First-principles data

Within HSE06 hybrid DFT, Bi substituting for Ge in Hf3Ti2Ge3 (space group P63/mcm) (1 in 12) is found to have an average DOS within approximately ±0.4 eV of the Fermi level of 0.394 states/eV per atom. Within r2SCAN meta-GGA, a neutral Al-on-Cu antisite (Al_{Cu}) (next to 3 Ag, 6 Al, 2 Cu and 3 Ni) in rhombohedral NiAgCu4Al2 (space group R3m) (32-atom cell) is found to have a mean outward displacement of first-shell atoms from the defect site of 0.003 Å and a largest displacement magnitude among host-lattice atoms of 0.065 Å. Within SOGGA, a W atom occupying a Hf lattice site (W_{Hf}) in tetragonal HfO2 (space group P4_2/nmc) (12.5% W) is found to have a net spin magnetization integrated over the cell of 2 Bohr magnetons and a maximum spin magnetic moment on a single atom of 1.508 Bohr magnetons. Within MACE-MPA-0 (machine-learned potential), monoclinic CoTiRhSe4 (space group Cm) is found to have a ΔHf of -0.62 eV atom⁻¹. Within GAM, Ga substituting for Ge in V5B2Ge (space group Fmmm) (1 in 4) is found to have an average DOS within approximately ±0.4 eV of the Fermi level of 0.500 states/eV per atom. The (010) surface plane of monoclinic MgCu2SiSe3Te (space group Cm) (12.2 Å film) was studied in HISS, where its IP equals 6.40 eV. Within HISS, the (100) surface plane of tetragonal ScAsS (space group P4/nmm) (5.5 Å film) is found to have a calculated band gap of 0.00 eV. The (100) surface plane of tetragonal WCo2Pt (space group I-4m2) (5.5 Å film) was studied in DFT (PBEsol), where its average DOS within approximately ±0.2 eV of the Fermi level equals 1.440 states/eV per atom, its spin polarization near the Fermi level equals -35.04 % and its maximum spin magnetic moment on a single atom equals 1.372 Bohr magnetons. The (111) surface of Cu3Zn (space group Pm-3m) (4.2 Å film) was studied in r2SCAN meta-GGA (remark: doubtful: the k-mesh, or the interpolation on it, may be too coarse), where its average DOS within approximately ±0.2 eV of the Fermi level equals 0.358 states/eV per atom. Within DFT (PBEsol), tetragonal CeNiSb2 (space group P4/nmm) is found to have a ΔHf of -0.73 eV atom⁻¹. trigonal Ru3RhPt (space group P3m1) was studied in rMS-RPBEl, where its average DOS within approximately ±0.4 eV of the Fermi level equals 1.057 states/eV per atom. Pd substituting for V in zircon-type ScVO4 (space group I41/amd) (1 in 8) was studied in vdW-DF, where its net spin magnetization integrated over the cell equals 1 Bohr magnetons and its maximum spin magnetic moment on a single atom equals 0.355 Bohr magnetons. Within r2SCAN+rVV10, rhombohedral In3Se4 (space group R-3m) is found to have an average DOS within approximately ±0.4 eV of the Fermi level of 0.171 states/eV per atom. Within HISS, a neutral O vacancy (V_{O}) (4-fold site) in orthorhombic CaFeO3 (40-atom cell) is found to have a net spin magnetization integrated over the cell of 34 Bohr magnetons and a maximum spin magnetic moment on a single atom of 3.974 Bohr magnetons. Within DFT (PBEsol), tetragonal TaPt4 (space group I4/m) is found to have a bulk modulus K of 287 GPa. Within SOGGA11-X, a neutral La vacancy (V_{La}) in tetragonal La2FeAlO6 (space group I4/m) (40-atom cell) (remark: not the ground state) is found to have a net spin magnetization integrated over the cell of 9 Bohr magnetons and a maximum spin magnetic moment on a single atom of 2.485 Bohr magnetons. tetragonal LaPd4In2 (space group I4/mmm) was studied in OFR2, where its average DOS within approximately ±0.2 eV of the Fermi level equals 0.465 states/eV per atom. monoclinic AgP3O8 (space group C2/m) was studied in sX-LDA, where its calculated max. energy gap near EF equals 5.321 eV and its calculated electronic gap between occupied and empty levels equals 5.321 eV. Within rev-vdW-DF2, a Cd atom occupying an In lattice site (Cd_{In}) (site 3 of 5) in monoclinic In5Ga3Se5S3 (space group Cm) (10% Cd) (remark: doubtful) is found to have a net spin magnetization integrated over the cell of 0.340 Bohr magnetons and a maximum spin magnetic moment on a single atom of 0.019 Bohr magnetons. Within MS1, a neutral Mg-on-Co antisite (Mg_{Co}) in tetragonal Mg2CoH5 (space group P4/nmm) (32-atom cell) (remark: doubtful) is found to have a net spin magnetization integrated over the cell of 0.999 Bohr magnetons. A Ti atom occupying a Ta lattice site (Ti_{Ta}) in tetragonal Ta2VRh (space group P4_2/mmc) (1 in 16) was studied in r2SCAN meta-GGA, where its average DOS within approximately ±0.4 eV of the Fermi level equals 0.774 states/eV per atom. A neutral Zn vacancy (V_{Zn}) (site 2 of 2) in rhombohedral Mg3CdZn2S6 (space group R3m) (48-atom cell) was studied in HSE06 hybrid DFT, where its calculated max. energy gap near EF equals 2.085 eV, its calculated electronic gap between occupied and empty levels equals 0.449 eV, its net spin magnetization integrated over the cell equals 2 Bohr magnetons and its maximum spin magnetic moment on a single atom equals 0.389 Bohr magnetons. Within MACE-MPA-0 (machine-learned potential), tetragonal Ca2Pb2TeS3 (space group I4/mmm) is found to have a ΔHf of -1.19 eV atom⁻¹. Al substituting for In in Ni3InN (space group Pm-3m) (1 in 8) was studied in r2SCAN meta-GGA, where its average DOS within approximately ±0.4 eV of the Fermi level equals 0.385 states/eV per atom.